Calculated properties

We ran r²SCAN-D4//ωB97X-D3(BJ) on the formation of PtH(CH₂CHCH₂)₂Br from Pt(CH₂CHCH₂)₂ and HBr by gas-phase oxidative addition (remark: the same calculation in ωB97M-V missed its lab check on transition metals' reaction enthalpies; the path may end in a higher isomer of the product) and found that its heat of reaction ΔH at 298 K is -22.1 kJ mol⁻¹.
We ran r2SCAN meta-GGA on Ge→Ru substitution (Ge in place of Ru) at the Σ3 (111)[11̄0] symmetric tilt GB in CsCl-structure RuAl (1 solute atom per 0.62 nm²) (remark: not checked against measurements; may depend strongly on the coverage; the fracture surfaces are metastable) and found that its change in ideal work of separation per segregant atom, Rice-Wang thermodynamic model, segregant at its most favourable site on either fracture surface (negative if embrittling) is -2.19 eV, its change in work of separation per unit area (solute at its most stable site on either fracture surface) is -0.57 J/m² and its free surface segregation energy E_seg (bulk RuAl substitutional reference, solute in its lowest-energy site on either fracture surface, exothermic negative) is -3.12 eV.
We ran ωB97X-D3(BJ) on gaseous Sn(C2H5)2Cl2 and found that its permanent dipole moment is 3.87 D.
We ran r²SCAN with a full core hole on an O atom (neighbours Ga at 1.81 Å (which has 4 O), In at 2.14 Å (5 O), In at 2.17 Å (4 O); 3.38 Å from the defect) at an O vacancy (charge 0; the missing O was bonded to 3 In; nearest metals In at 1.8 Å, In at 2.0 Å, In at 2.5 Å, Zn at 3.4 Å and Ga at 3.5 Å) in amorphous In-Ga-Zn oxide (In:Ga:Zn = 2:3:1) (1 eV broadening, energy scale calibrated to ZnO's measured peak) (remark: not checked against measurements; a learned potential made the glass) and found that its O K-edge XANES peak height (absolute cross section, peak 1 of 3) is 0.88 Mb, its O K-edge XAS peak cross-section (peak 2 of 3) is 0.96 Mb and its O K-edge absorption cross section at the 3rd of 3 peaks is 0.52 Mb.
When Y diffusing by the vacancy mechanism in N1 Nb1 (No. 187) (substitutional on the Nb site, paired with a Nb vacancy, chemical potentials limited by the elemental phases or spontaneous vacancy formation, competing compounds neglected) is calculated with PBEsol on r²SCAN geometries (remark: the same calculation in r2SCAN missed its lab check; diffusion in real samples may be far faster), the Q with thermal equilibrium vacancies (Nb-rich limit) is 6.13 eV and the Q with thermal equilibrium vacancies (N-rich limit) is 3.47 eV.
We ran r²SCAN ΔSCF on a Ga atom (neighbours O at 1.85, 1.85, 1.87 and 1.88 Å; nearest metal Ga at 2.85 Å; 2.23 Å from the defect) at an O vacancy (charge +2; the missing O was bonded to 3 Ga; nearest metals Ga at 2.2 Å, Ga at 2.5 Å, Ga at 2.5 Å, Ga at 3.0 Å and Ga at 3.6 Å) in amorphous Ga2O3 (remark: not checked against measurements; a learned potential made the glass; without the cell's charged background, about 0.2 eV higher per unit of positive charge) and found that its EB(Ga 2p) − ⟨EB(Ga 2p, defect-free film)⟩ is 0.66 eV.
When the band of the O-H stretch of hydrogen-bonded OH bonded to two Al (the higher in wavenumber of 2 such; 2 modes per cell) at the reacting site after the step O-H* + MoOCl4 → O-MoOCl3* + HCl on hydroxylated (0001) surface of α-Al₂O₃ at a bridging OH coverage of 15.3 nm⁻² (slab model with a cell area of 1.4 nm²) is calculated with rev-vdW-DF2 (remark: such values missed their lab check in r2SCAN+rVV10; the product may have lower forms), the harmonic vibrational frequency (intensity-weighted average) is 3572 cm⁻¹.
When atomic H on NH-precovered Ru(101̄5) (8.9 NH/nm²) (periodic surface cell of 1.35 square nanometres) is calculated with rev-vdW-DF2, the q_Bader(ads) is -0.25 e, the Δφ on adsorption is 0.02 eV and the highest harmonic wavenumber of the adsorbate is 1363 cm⁻¹.
We ran r²SCAN+rVV10 on the band of the bend of OH bonded to two Hf (the 2nd highest in wavenumber of 5 such; one mode per cell) at the reacting site after the step O-H* + (O)2HfCl2* → (O)3HfCl* + HCl (earlier: HfCl4 binds at O-H and loses Cl as HCl, then the grafted group loses Cl as HCl to another O-H; one surface proton had also moved) on hydroxylated (001)-oriented monoclinic HfO₂ surface with 7.6 × 10¹⁴ bridging OH/cm² (slab model with a cell area of 1.1 nm²) (remark: not checked against measurements; the product may have lower forms) and found that its IR intensity per cell with the field normal to the surface is 0.4 km/mol.
We ran optB88-vdW//rev-vdW-DF2 on the reaction CoCl2* + Si* → CoCl* + SiCl* on Co/Si-terminated CoSi(100) precovered with 13.7 Si per nm² (periodic surface cell of 1.17 square nanometres) (remark: this method puts whole depositions too far uphill; it may split as it lands; the surface itself rearranges; the layer rearranges into a higher form than its reference, and a lower one may exist) and found that its energy change of the surface reaction, each species adsorbed on its own is -0.76 eV.
When SiHI₂/Mo₅Si₃(110) (Si-terminated) is calculated with r²SCAN+rVV10//rev-vdW-DF2 (remark: the same calculation in rev-vdW-DF2 missed its lab check), the formation energy E_f with respect to gaseous HI, SiH₄ and H₂ is -3.37 eV.
When fluorinated anatase TiO2(101), with 5.2 terminal F and 5.2 bridging F per nm², after adsorbing 6.9 HF per nm² (in-plane supercell area: 1.16 nm2) is calculated with r²SCAN+rVV10 (remark: a rebuilt layer, which a real surface needn't reach), the mean net atomic charge (Bader) of added F with 1 Ti neighbors is -0.62 e and the d_F-Ti (avg.), added F bound to 1 Ti is 1.778 Å.
We ran harmonic transition-state theory on r²SCAN+rVV10//rev-vdW-DF2 on cleavage of AlHCl₂* into AlHCl* + Cl* on a D0₂₃ ZrAl₃(110) slab terminated by Al (remark: the same calculation in rev-vdW-DF2 missed its lab check on barriers) and found that its log10(k1/s⁻¹), forward step, T = 200 °C is 9.3, its log10(k1/s⁻¹), forward step, T = 300 °C is 9.9, its log10(k1/s⁻¹), forward step, T = 400 °C is 10.3, its log10 of the reverse rate coefficient in s⁻¹ per surface site at 300 °C, for unit coverages of the reacting species is 11.0 and its common logarithm of the reaction probability per molecule striking the surface from the gas at 300 °C is 0.0.
When Ta(110) with adsorbed H₂O₂ and no other surface species or termination layer (coverage 0.81 per nm², reacted: split into 2 × OH (on Ta), 1 O-O bond opened) is calculated with r²SCAN+rVV10 in VASP (remark: this method missed its lab check), the ΔE_ads, reactive, from the gas phase (exothermic < 0) is -8.32 eV.
When the dissociation of adsorbed CH₃CH₂CH₂CH₃ into adsorbed CH₃CH₂CH₂CH₂ and H on Si/Ti-terminated C54 TiSi₂(131) (a < b < c setting) is calculated with optB88-vdW//rev-vdW-DF2 (remark: the same calculation in rev-vdW-DF2 missed its lab check; the barrier may be too low, as DFT didn't follow the whole path), the energy barrier for the surface reaction from the adsorbed initial state is 0.86 eV and the apparent activation energy relative to the gas-phase reactant is 0.05 eV.
When the aqueous oxidation of the Si-H bond of SiH2(GeH3)-H (a cluster model of SiGe) by peracetic acid with HF (3 further explicit waters, etchant at 1 mol/L, its parts already together, an alternative to the lowest path found, one-step oxidation) is calculated with PBE0-D3(BJ)/SMD//B3LYP-D4 (remark: this method missed its lab check), the overall free-energy barrier ΔG‡ (25 °C, largest climb from the reactants or any earlier minimum) is 114.1 kJ mol⁻¹.